First-principles data

r²SCAN predicts that CoNi intermetallic in P-3m1, no. 164 has a calculated band gap E<sub>g</sub> of 0.0 eV.
vdW-DF-cx predicts that a (0 1 0) slab of ordered Sn<sub>0.4</sub>Ge<sub>0.6</sub>Te in Cm, no. 8 (8.5 Å thick) (remark: doubtful: it includes the strain energy of another functional's geometry) has a surface energy γ of 0.4 J/m^2.
r²SCAN predicts that a neutral interstitial N atom in Ir<sub>5</sub>Co<sub>4</sub> intermetallic in I4/mmm, no. 139 (27-site supercell, all Δμ = 0 relative to the elemental phases) (remark: not the ground state) has an E<sub>f</sub> of 1.4 eV.
WC predicts that S incorporated on the N sublattice in AlGaNP in Pmc2<sub>1</sub>, no. 26 (site fraction 1/8) (remark: doubtful: it includes the strain energy of another functional's geometry) has an energy of substitution of 0.3 eV.
GGA-PBEsol predicts that Zr incorporated on the Ta sublattice in calcium lanthanum tantalum oxide (Ca<sub>2</sub>LaTaO<sub>6</sub>) in R-3, no. 148 (site fraction 1/7) has an energy of substitution of 1.6 eV.
r²SCAN gives Si substituting for Al (12-fold site) in CoAl4 in I4/mmm (1 in 36) (remark: doubtful) an energy of substitution of 0.5 eV.
GGA-PBEsol predicts that the (100) surface of InSbSe3 in Pnma (5.0 Å film) has a surface energy γ of 0.2 J/m^2.
r²SCAN+D4 gives Zn substituting for Bi (next to 3 Bi) in Bi3Te2S in P-3m1 (5.56% Zn) (remark: doubtful: the moment doesn't fit the electron count, so bands are partly filled on this k-mesh) a total magnetic moment per cell of 0.523 μ_B and a maximum spin magnetic moment on a single atom of 0.051 μ_B.
revTPSS gives neutral P on the Sb site (next to 4 Ga) in ordered Ga<sub>0.75</sub>Al<sub>0.25</sub>P<sub>0.5</sub>Sb<sub>0.5</sub> in Pm, no. 6 (32-site supercell, all Δμ = 0 relative to the elemental phases) (remark: doubtful: it includes the strain energy of another functional's geometry) an E<sub>f</sub> of -0.5 eV.
optB88-vdW gives a (0 1 0) slab of Al<sub>3</sub>Au<sub>2</sub>RhZrHf<sub>2</sub> in Amm2, no. 38 (17.4 Å thick) (remark: doubtful: it includes the strain energy of another functional's geometry) a surface energy γ of 2.1 J/m^2.
SevenNet-l3i5 (machine-learned potential) predicts that a (1 1 0) slab of HfTa<sub>5</sub>Mo<sub>4</sub> intermetallic in P4/mmm, no. 123 (4.5 Å thick) has a surface energy γ of 2.0 J/m^2.
GGA-PBEsol gives strontium carbide (SrC<sub>2</sub>) in C2/m, no. 12 a harmonic mean of the directional hole effective masses of 2.838 m0.
HSE06 gives a neutral Zr vacancy in ZrAsS in C2/m, no. 12 (30 atoms per supercell) a D(E) averaged from about 0.4 eV below to about 0.4 eV above E<sub>F</sub> of 0.184 states/eV per atom.
r²SCAN+SOC predicts that a (0 0 1) slab of Ti<sub>4</sub>HfC<sub>2</sub>N<sub>3</sub> in C2/m, no. 12 (4.8 Å thick) (remark: doubtful: it includes the strain energy of another functional's geometry) has a surface energy γ of 2.7 J/m^2.
GGA-PBEsol predicts that a (1 1 0) slab of ScZrRuCo intermetallic in F-43m, no. 216 (8.9 Å thick) has a D(E) averaged from about 0.2 eV below to about 0.2 eV above E<sub>F</sub> of 0.844 states/eV per atom.
HSE06 gives a (1 0 0) slab of ordered PbS<sub>0.2</sub>Se<sub>0.6</sub>Te<sub>0.2</sub> in I4mm, no. 107 (6.5 Å thick) a calculated band gap E<sub>g</sub> of 1.0 eV.
r²SCAN gives a (1 0 0) slab of ordered GaP<sub>0.2</sub>As<sub>0.8</sub> in I-4m2, no. 119 (7.9 Å thick) an E<sub>vac</sub> − E<sub>VBM</sub> of 5.3 eV.
PET-OMAD-S (machine-learned potential) predicts that Cl incorporated on the Se sublattice (site 1 of 2) in Sc<sub>8</sub>As<sub>3</sub>PSe<sub>4</sub> in R-3m, no. 166 (site fraction 1/8) has an energy of substitution of 0.5 eV.
rVV10 gives ordered AtBr<sub>2.5</sub>Cl<sub>0.5</sub> in Cm, no. 8 a ⟨d<sub>NN</sub>⟩ for Cl of 2.591 Å and a ⟨d<sub>NN</sub>⟩ for Br of 2.795 Å.
GGA-PBEsol gives N substituting for O (5-fold site) in GdAlO3 in Imma (1 in 24) an a-axis length of 5.222 Å, a lattice constant b of 7.460 Å, a cell length c of 5.285 Å, a mean distance between the dopant and its 2 nearest neighbours of 1.939 Å and a volumetric strain based on volume per atom of 0.511 %.
GGA-PBEsol gives a (1 1 0) slab of IrCo<sub>2</sub>Ga intermetallic in F-43m, no. 216 (6.2 Å thick) a workfunction of 5.0 eV.
SCAN0 predicts that Y incorporated on the Sc sublattice in ScMgNO in P4/mmm, no. 123 (site fraction 1/8) has a calculated maximum gap around the Fermi energy of 2.954 eV and a calculated highest occupied to lowest unoccupied eigenvalue gap of 2.954 eV.
r²SCAN predicts that a neutral Ta vacancy in cesium tantalum bromide (Cs<sub>2</sub>TaBr<sub>6</sub>) in Fm-3m, no. 225 (36-site supercell, all Δμ = 0 relative to the elemental phases) has an E<sub>f</sub> of 3.6 eV.
PET-MAD-S 1.6 (machine-learned potential) predicts that barium gold silicide (BaAu<sub>3</sub>Si) in P4/nmm, no. 129 has an elastic stiffness coefficient c<sub>44</sub> of 30.80 GPa, a highest zone-center phonon frequency of the computed cell of 325.3 1/cm, an isotropic Poisson ratio (VRH) of 0.341, a v<sub>L</sub> (polycrystal) of 3.101 km/s, a speed of sound (shear waves, polycrystal) of 1.524 km/s and an elastic Debye temperature θ<sub>D</sub> of 179.5 K.
GGA-PBEsol gives a (11-20) slab of ZrCrCN in R3m, no. 160 (6.3 Å thick) (remark: not the ground state) a surface energy γ of 2.6 J/m^2.
r²SCAN gives Cd incorporated on the Na sublattice in sodium bifluoride (NaHF<sub>2</sub>) in R-3m, no. 166 (site fraction 1/8) a calculated maximum gap around the Fermi energy of 4.940 eV and a calculated highest occupied to lowest unoccupied eigenvalue gap of 0.377 eV.
GGA-PBEsol gives strontium gold germanide (Sr<sub>2</sub>Au<sub>6</sub>Ge<sub>3</sub>) in P31m, no. 157 a D(E) averaged from about 0.4 eV below to about 0.4 eV above E<sub>F</sub> of 0.373 states/eV per atom.
r²SCAN gives Mg<sub>7</sub>InSn<sub>2</sub> intermetallic in I4/mmm, no. 139 a D(E) averaged from about 0.2 eV below to about 0.2 eV above E<sub>F</sub> of 0.194 states/eV per atom.
GGA-PBEsol gives a (0 1 0) slab of CdRb<sub>2</sub>SbH in P2<sub>1</sub>/m, no. 11 (7.1 Å thick) an electron affinity (EA) of 1.9 eV.
SevenNet-l3i5 (machine-learned potential) predicts that a neutral Ge interstitial in Ge<sub>5</sub>Si<sub>7</sub> in P2, no. 3 (Ge-rich environment, 48 atoms per supercell) has an E<sub>f</sub> of 3.3 eV.
r²SCAN predicts that Nb incorporated on the Ti sublattice (site 1 of 2) in Ni3Ti-type Pd<sub>3</sub>Ti (site fraction 1/12) has an energy of substitution of 1.1 eV.
r²SCAN gives a neutral Ca vacancy in calcium titanium oxide (Ca<sub>6</sub>TiO<sub>8</sub>) in Fm-3m, no. 225 (30 atoms per supercell) a mean outward relaxation of the nearest neighbours around the defect of 0.127 Å and a maximum change in position of a host atom of 0.136 Å.